Within r2SCAN+rVV10, YO(NO3) [Pcca] (at 300 K) is found to have a frequency below which heat is carried in 100 nm grains (50%) of 109 cm-1 and a frequency below which heat is carried in 100 nm grains (90%) of 477 cm-1. Holes in LiNbF6 [R-3] was studied in HSE06 + spin-orbit coupling (remark: The holes are so heavy that they may hop rather than move in bands, which the calculation assumes), where its highest power factor over relaxation time (300 K) equals 16 ×10¹⁰ W/(m K² s), its highest power factor over relaxation time (600 K) equals 16 ×10¹⁰ W/(m K² s) and its highest power factor over relaxation time (900 K) equals 15 ×10¹⁰ W/(m K² s). Within r2SCAN+U, PbFe2(AsO4)2(OH)2 [C2/m] (remark: without LO-TO splitting) is found to have a highest zone-center phonon frequency of 3450 cm⁻¹. Holes in AuS [C2/m] was studied in HSE06 + spin-orbit coupling, where its Seebeck coefficient at 600 K (doping 1e+18 per cm³) equals 612 μV/K, its Seebeck coefficient at 600 K (doping 1e+19 per cm³) equals 415 μV/K, its Seebeck coefficient at 600 K (doping 1e+20 per cm³) equals 231 μV/K and its Seebeck coefficient at 600 K (doping 1e+21 per cm³) equals 93 μV/K. Within r2SCAN+U+rVV10 and HSE06, ZnCr2F12 (zinc chromium fluoride) [No. 2] is found to have a strongest infrared line of 713 cm-1, a strongest infrared line's intensity of 1071 km/mol, a total infrared intensity of 5707 km/mol and a highest polar longitudinal frequency of 807 cm-1. Within r2SCAN, Ba3IrLaO9Ru [No. 186] (at 300 K) is found to have a frequency below which heat is carried (50%) of 53 cm-1 and a frequency below which heat is carried (90%) of 243 cm-1. Within r2SCAN, MgCoGe [P4/nmm] is found to have a vibrational free energy (50 K) of 38 meV/atom, a vibrational free energy (100 K) of 36 meV/atom, a vibrational free energy (200 K) of 23 meV/atom, a vibrational free energy (298 K) of -1 meV/atom, a vibrational free energy (600 K) of -116 meV/atom and a vibrational free energy (1000 K) of -328 meV/atom. Within r2SCAN, MgPt5P (magnesium platinum phosphide) [No. 123] is found to have a plasma energy of 4.5 eV, a root mean square Fermi speed of 0.53 ×10⁶ m/s, a states of both spins at Fermi level of 0.40 per eV per atom, an electron phonon coupling lambda of 0.26, a transport electron phonon coupling of 0.27 and a phonon energy below which half of the transport coupling lies of 12 meV. CuInSe2 [P3m1] was studied in r2SCAN+rVV10, where its mean phonon frequency (Cu) equals 114 cm-1, its mean phonon frequency (In) equals 118 cm-1 and its mean phonon frequency (Se) equals 149 cm-1. Within HSE06 + spin-orbit coupling, holes in PtGa [P213] is found to have a Seebeck coefficient at 600 K (doping 1e+18 per cm³) of 31 μV/K, a Seebeck coefficient at 600 K (doping 1e+19 per cm³) of 31 μV/K, a Seebeck coefficient at 600 K (doping 1e+20 per cm³) of 31 μV/K and a Seebeck coefficient at 600 K (doping 1e+21 per cm³) of 30 μV/K. intermetallic Ag9ZnIn2 [No. 123] was studied in r2SCAN, where its electron phonon coupling lambda equals 0.34, its three lowest branches share of lambda equals 23 %, its superconducting temperature equals 0.00 K, its superconducting temperature anisotropic equals 0.00 K, its Sommerfeld coefficient with phonon enhancement equals 10 mJ/(K² mol of formula units) and its states of both spins at Fermi level equals 0.27 per eV per atom. GeSbZr [No. 129] was studied in r2SCAN, where its mean linear thermal expansion (100 K) equals 7.6 ppm/K, its mean linear thermal expansion (200 K) equals 10.2 ppm/K, its mean linear thermal expansion (300 K) equals 10.8 ppm/K, its mean linear thermal expansion (400 K) equals 11.1 ppm/K, its mean linear thermal expansion (500 K) equals 11.2 ppm/K and its mean linear thermal expansion (700 K) equals 11.3 ppm/K. AgInSbSe4 [Imma] (at 300 K) was studied in r2SCAN+rVV10, where its frequency below which heat is carried in 100 nm grains (50%) equals 28 cm-1 and its frequency below which heat is carried in 100 nm grains (90%) equals 110 cm-1. Ag2Ba2S2Se [No. 12] was studied in r2SCAN and r2SCAN+rVV10, where its electronic permittivity equals 6.14, its ionic permittivity equals 5.68, its refractive index equals 2.48, its birefringence equals 0.147, its reflectance below the gap equals 0.180 and its electronic polarisability equals 29.5 Å³ per formula unit. calcium pyroniobate [No. 12] was studied in r2SCAN, where its electronic permittivity equals 3.37, its ionic permittivity equals 7.66, its refractive index equals 1.84, its birefringence equals 0.102, its reflectance below the gap equals 0.087 and its electronic polarisability equals 18.5 Å³ per formula unit. In experiments on Ca2Nb2O7 (P21), the refractive index is 2.16 (single crystal, middle principal value). chalcopyrite silver gallium ditelluride was studied in HSE06 + spin-orbit coupling, where its undoped carriers of each sign (600 K) equals 2.8e+14 per cm³ and its undoped carriers of each sign (900 K) equals 1.9e+16 per cm³.